First-principles data

C2N2S (Pbca), ε_biax = +3% in the (100) plane / r2SCAN+D3(BJ) / electron effective mass 1.73 electron masses